Simulation summary

DFT-HSE06 predicts that Sn on P's site in GaAl3P4 (P-43m) (an ordered alloy, with the pure elements as reservoirs) (remark: not checked against measurements) has a midgap formation energy of 3.23 eV, a most stable charge state with the Fermi level at midgap of -1 e, a formation energy at the VBM for charge state +2 of 2.75 eV, a formation energy at the VBM for charge state +1 of 2.81 eV, a formation energy at the VBM for charge state 0 of 3.32 eV and a formation energy at the VBM for charge state -1 of 4.38 eV.

ωB97M-V/SMD//B3LYP-D4 predicts that wet-chemical scission of the gallium silicate model compound Ga(OH)2(H2O)–OSi(OH)3 at its Ga–O linkage by HF combined with H3O⁺ in aqueous medium (1 M pre-complexed etchant, +3 explicit H2O, new metal-ligand bond forms first) (remark: this method missed its lab check; the metal has fewer neighbors than in many solids, so may react far more easily than its film; the metal may hold too few waters; ωB97M-V's barriers on metals are below measured ones; forms with a further bridge, which can be much lower, were left out) has a ΔG‡ component at 25 °C from the electronic energy in vacuum of 126.0 kJ mol⁻¹, a continuum solvation correction ΔΔG_solv to the free-energy barrier at 25 °C of -81.7 kJ mol⁻¹, a ZPE part of the Gibbs barrier (25 °C) of 0.3 kJ mol⁻¹, a thermal enthalpy term ΔH‡_therm of the Gibbs energy of activation at 25 °C of -3.0 kJ mol⁻¹ and an entropy correction (-TΔS) to the Gibbs activation energy at 25 °C of 4.3 kJ mol⁻¹.

binary-encounter-Bethe (BEB) theory on G0W0 levels//ωB97X-D3(BJ) predicts that gaseous CaH2 (name: calcium dihydride) (remark: not checked against measurements) has a peak position of the electron-impact ionization cross section of 39 eV.

PBEsol ΔSCF on r2SCAN+rVV10 geometries gives a surface Hf atom (bonded to 5 O and 2 F, and to F of the adsorbate; 1.3 Å below the adsorbate-free surface's top heavy atom) beside reacted NF3 (split into NO (with O from the slab, with no bond to the surface) and 3 × F (on Hf)) on monoclinic HfO2 with a fluorinated (001) face carrying bridging fluorine at an areal density of 7.6 nm⁻² (surface coverage 0.95 nm⁻²) (remark: its lab check passed, but had no case like this; one of several forms of this termination; the surface is metastable, as it has a lower form; its calibration, in a metal, may not carry over; other products may be lower; less sure for a transition metal in a compound) a Hf 4f7/2 core ionization energy (relative to the vacuum level of the surface with no adsorbate, calibrated using one experimental peak) of 22.60 eV.

DFT-r2SCAN gives an O atom (bonded to 2 In and 1 Ga; 3.14 Å from the defect) at an O vacancy (charge 0; the missing O was bonded to 1 In, 1 Ga and 1 Zn; nearest metals Ga at 1.7 Å, Zn at 1.9 Å, In at 2.4 Å, Zn at 3.0 Å and Zn at 3.5 Å) in amorphous oxide with a metal composition of In:Ga:Zn = 4:2:3 (remark: not checked against measurements; a learned potential made the glass; with the core hole its sign may differ) an O 1s binding energy shift in the initial-state approximation, relative to the O mean in the pristine film of 0.25 eV and a defect-induced initial-state shift in the O 1s binding energy of the same atom of 0.07 eV.

r2SCAN+rVV10 on rev-vdW-DF2 geometries gives an ordered monolayer of the sulfonic acid C12H26O3S (R-SO3H → RSO3* + ½ H2, R = dodecyl) on bare Al(111) (3.63 molecules per nm², 1 per cell) (remark: not checked against measurements; a thicker slab binds a little more weakly) a monolayer formation energy per molecule from the uncoated substrate and the vapor (negative values favorable) of -3.07 eV.

r2SCAN ΔSCF on HSE06 geometries predicts that an In atom (bonded to 5 O at 2.11 to 2.47 Å and 1 N at 2.17 Å; bonded to the added N; 0.6 Å into the amorphous Al2O3 from the interface) at an O vacancy with added N (charge +4; spin moment 1 μB; 1.5 Å into the amorphous Al2O3 from the interface) in a stack of Al2O3 on InGaZnO4 (both amorphous) (remark: atoms' shifts narrowly missed their lab check; one small model of the interface; the mean of any spin-split line; includes a wider rearrangement of the stack; an unsure alignment; atoms move off their sites) has an In 3d BE shift vs. the same atom without the defect of 0.63 eV.

TASK predicts that an O vacancy near the interface of HfO2/SiO2 on Si(001) (d = 2.8 Å on the amorphous HfO2 side of interface 3 (second SiO2/HfO2 interface), coordinated by 4 Hf) (remark: one site in one model; the defect moves or rebonds away from this site; a lower structure may be missing; the same calculation in HSE06 missed its lab check) has a Fermi energy relative to the Si VBM at which charge states +2 and 0 are equally stable of 0.56 eV.